DFT results

We ran DD-PBE0 on HSE06 geometries on the Be_Si defect in c-Si (charge -1, spin 1/2, about Cs symmetry, nucleus: Si with 4 Si at 2.36 to 2.37 Å, 3.91 Å from the atom with the most spin) (remark: probably depends on the cell's size; the isotropic part lacks core polarization) and found that its isotropic ²⁹Si hyperfine coupling a is -4.96 MHz and its axial ²⁹Si hyperfine coupling b (A∥ = a + 2b) is -3.46 MHz. When the (Be_Si + Al_Si) complex in 4H-SiC (4H polytype, charge -1, spin 1, on the hexagonal site of Si and the hexagonal site of Si, about C1 symmetry, nucleus: Si with 4 C at 1.86 to 1.90 Å, 1.86 Å from the atom with the most spin) is calculated with PBEsol on HSE06 geometries (remark: the ground state is unsure; the isotropic part lacks core polarization), the isotropic ²⁹Si hyperfine coupling a is 7.61 MHz and the axial ²⁹Si hyperfine coupling b (A∥ = a + 2b) is -0.52 MHz.